Li7Cd5GaGe3O16 in P1 by r²SCAN => rigidity modulus 34 GPa, Young's modulus of elasticity 90 GPa
SrNi2P4 in I4/mmm by r²SCAN => rigidity modulus 50 GPa, Young's modulus of elasticity 130 GPa
Ga2Ge2O7 in #12 by GGA-PBEsol => rigidity modulus 57 GPa, Young's modulus of elasticity 151 GPa
BaHgZn3Te5 in #198 by r2SCAN+rVV10 => rigidity modulus 18 GPa, Young's modulus of elasticity 47 GPa
CsNb16Si4Te16 in P4/m by r2SCAN+rVV10 => rigidity modulus 14 GPa, Young's modulus of elasticity 37 GPa
LiSiB in P-6m2 by r²SCAN => rigidity modulus 117 GPa, Young's modulus of elasticity 262 GPa
Ti2NbO3 in #123 by r²SCAN => rigidity modulus 94 GPa, Young's modulus of elasticity 248 GPa
La2SnO in #152 by r²SCAN => rigidity modulus 20 GPa, Young's modulus of elasticity 54 GPa
Yb6Cu22Zn in #160 by r²SCAN => rigidity modulus 39 GPa, Young's modulus of elasticity 104 GPa
chalcopyrite CdSnAs2 in #122 by r2SCAN+rVV10 => rigidity modulus 25 GPa, Young's modulus of elasticity 66 GPa [observed: Young's modulus = 75 GPa]
La4SnBiON in #31 by r²SCAN => rigidity modulus 17 GPa, Young's modulus of elasticity 43 GPa
beta-BiFeO3 in #62 by r2SCAN+U => rigidity modulus 76 GPa, Young's modulus of elasticity 200 GPa